formula  symmetry  case  method  remark  result
Si  Fd-3m  90° Shockley partial, Burgers vector 1/6⟨112⟩, line along ⟨110⟩, glide plane (111), core structure: glide set, with the single-period reconstruction, dipole array with cores 19 Å apart  DFT (r2SCAN)  this method missed its lab check  core energy above that of the lowest structure in r2SCAN 0.058 eV/Å
GaAs  F-43m  Frank partial of vacancy type, Burgers vector 1/3⟨111⟩, line along ⟨110⟩, fault plane (111), core structure: 5/7 ring, with every atom fourfold, dipole array with cores 17 Å apart  HSE06 on r2SCAN geometries  the same calculation in r2SCAN missed its lab check; the cell has little or no gap, so it may not be converged  core energy above that of the lowest structure in r2SCAN (mean of the As and Ga cores) 0.224 eV/Å
GaP  F4̄3m, no. 216  full screw dislocation, Burgers vector 1/2⟨110⟩, line along ⟨110⟩, core structure: glide set, reconstructed with a double period, dipole array with cores 19 Å apart  dielectric-dependent r2SCAN hybrid on r2SCAN geometries  the same calculation in r2SCAN missed its lab check; the lowest core is split in two, so its energy depends on the cell  core energy above that of the lowest structure in r2SCAN 0.014 eV/Å
InN  P6₃mc, no. 186  non-dissociated basal ⟨a⟩ screw dislocation, Burgers vector 1/3⟨11-20⟩, line along ⟨11-20⟩, core structure: glide set, reconstructed with a double period, dipole array with cores 17 Å apart  HSE06 on r2SCAN geometries  the same calculation in r2SCAN missed its lab check  core energy above that of the lowest structure in r2SCAN 0.130 eV/Å
Ge  Fd3̄m, no. 227  vacancy Frank partial, Burgers vector 1/3⟨111⟩, line along ⟨110⟩, fault plane (111), core structure: 5/7 ring, with every atom fourfold, dipole array with cores 17 Å apart  HSE06 on r2SCAN geometries  the same calculation in r2SCAN missed its lab check; the cell has little or no gap, so it may not be converged; the structures' cores lie at unlike spacings  core energy above that of the lowest structure in r2SCAN 0.055 eV/Å
BAs  F-43m  Frank partial of interstitial type, Burgers vector 1/3⟨111⟩, line along ⟨110⟩, fault plane (111), core structure: 5/7 ring, with every atom fourfold, dipole array with cores 17 Å apart  DFT (r2SCAN)  this method missed its lab check; the cell has little or no gap, so it may not be converged  core energy above that of the lowest structure in r2SCAN (mean of the As and B cores) 0.040 eV/Å
AlSb  F4̄3m, no. 216  full screw dislocation, Burgers vector 1/2⟨110⟩, line along ⟨110⟩, core structure: glide set, reconstructed with a double period, dipole array with cores 21 Å apart  HSE06 on r2SCAN geometries  the same calculation in r2SCAN missed its lab check; the lowest core is split in two, so its energy depends on the cell  core energy above that of the lowest structure in r2SCAN 0.047 eV/Å
C  Fd3̄m, no. 227  30° Shockley partial dislocation, Burgers vector 1/6⟨112⟩, line along ⟨110⟩, glide plane (111), core structure: shuffle set, without the glide set's core column, dipole array with cores 12 Å apart  dielectric-dependent r2SCAN hybrid on r2SCAN geometries  the same calculation in r2SCAN missed its lab check  core energy above that of the lowest structure in r2SCAN 1.268 eV/Å
SiC  F-43m  perfect screw dislocation, Burgers vector 1/2⟨110⟩, line along ⟨110⟩, core structure: shuffle set, in the middle of a six-membered ring, dipole array with cores 15 Å apart  HSE06 on r2SCAN geometries  the same calculation in r2SCAN missed its lab check; the lowest core is split in two, so its energy depends on the cell  core energy above that of the lowest structure in r2SCAN 0.246 eV/Å
InAs  F4̄3m, no. 216  full screw dislocation, Burgers vector 1/2⟨110⟩, line along ⟨110⟩, core structure: glide set, reconstructed with a double period, dipole array with cores 21 Å apart  HSE06 on r2SCAN geometries  the same calculation in r2SCAN missed its lab check; the lowest core is split in two, so its energy depends on the cell  core energy above that of the lowest structure in r2SCAN 0.024 eV/Å